Calculated properties

* InP (dopant: Mg, doping density: 10^19.6/cm³, growth: 600 °C at anion share 0.7): VASP (PBEsol with hybrid band edges) base-10 logarithm of the hole concentration per cm³ 16.64, log₁₀ of the solute saturation concentration in cm⁻³ 17.33, solute supersaturation Δμ 0.297 eV
* Al₂TeSe₂ (Imm2, no. 44): HSE06+D3 theoretical minimum direct band gap 0.97 eV, D_calc 4.40 g/cm^3
* Ba₂AlTaO₆ (Fm3̄m, no. 225): DFT (r2SCAN) magnetic moment 0.00 Bohr magnetons per atom
* Nd₂PO₂Cl (P2₁/m, no. 11): DFT (r2SCAN) D_calc 5.57 g/cm^3, decomposition energy (negative if stable) 52 meV per atom
* NaTlHgF₆ (I4mm, no. 107): DFT (r2SCAN) cell volume per atom 13.6 Å^3/atom
* LaPd₃Se₄ (Pm3̄n, no. 223): r2SCAN+rVV10 heat of formation -0.99 eV/atom
* surface of Si–CH₂–Si dimers terminated by F (left) and CH₃ (right), strained by +1 percent: VASP (PBE, half hole) left-atom Si 2p BE shift 1.24 eV, Si 2p XPS shift of the right-hand atom 0.55 eV
* BaLa₂Sc₂O₇ (P4₂/mnm, no. 136): DFT (r2SCAN) magnetic moment 0.00 Bohr magnetons per atom
* AlN: AlN with 1 C added, and 1 Al and 2 N removed, in charge state +1, structure 9de0c1: our DFT code (PBEsol) E − E_start -4.08 eV
* Ca₅Pt₂Sn (I4/mcm, no. 140): DFT (r2SCAN) D_calc 5.33 g/cm^3, decomposition energy (negative if stable) -13 meV per atom, E_coh 4.00 eV/atom, N(EF) 0.51 per eV per atom
* α-Sn (Fd-3m), (100) surface: DFT (PBE) γ_surf 0.49 J m⁻²; vs expt.: Sn (I41/amd): mean surface energy 0.685 J/m² (in Sn vapour, wire stretching)
* impurity atom of mercury in the Al₁₈Ga₁₈N₃₆ lattice: VASP (PBE+U) defect level above the VBM 1.131 eV, activation energy for hole capture 0.524 eV, temperature of the DLTS peak 626 K, luminescence photon energy 2.86 eV
* KPt2 (Imma), no spin: r2SCAN+rVV10 heat of formation 0.17 eV/atom
* PbThI₆ (P3̄1c, no. 163): DFT (r2SCAN) D_calc 5.38 g/cm^3, decomposition energy (negative if stable) 27 meV per atom, E_coh 3.19 eV/atom
* BaNi₂B₂C (I4/mmm, no. 139): DFT (r2SCAN) D_calc 6.32 g/cm^3, E_coh 5.31 eV/atom, N(EF) 0.29 per eV per atom
* Nb2TeSe2O13 (C2), (001) surface: HSE06, as a correction to r2SCAN+rVV10 ionisation potential at the HSE06 level 9.79 eV
* Si:B (N_B = 10^18.7 cm⁻³, T_growth = 450 °C): VASP (PBEsol) (remark: an upper limit) log10 of the compensating charge concentration in cm⁻³ 12
* K2NaMgH5 (P4/nmm): DFT (r2SCAN) magnetic moment 0.00 Bohr magnetons per atom
* Ge:Ga (N_Ga = 10^20.07 cm⁻³, T_growth = 800 °C): HSE (25% exact exchange in Si, 33% in Ge) defect energies with mass action base-10 logarithm of the hole concentration per cm³ 20.07
* BaCaSi (P4/nmm): DFT (PBE) cell volume per atom 33.7 Å^3/atom
* GaPO₄ in the laumontite (LAU) framework at 3 bar and 380 K, binary Cl₂/N₂, feed y_Cl₂ = 5%, p_des = 0.02 bar: VASP (PBE-TS) working capacity ΔN 0.221 mmol/g
* IrBe (Pm3̄m, no. 221): DFT (r2SCAN) magnetic moment 0.00 Bohr magnetons per atom
* BaY₂Si₃O₁₀ (P2₁/m, no. 11): DD-r2SCANH with spin-orbit coupling smallest vertical gap relative to the band gap Eg, both from DD-r2SCANH 0.00 eV
* AcIr3B2 (C2/m), (001) surface: DFT (r2SCAN) work function φ 1.87 eV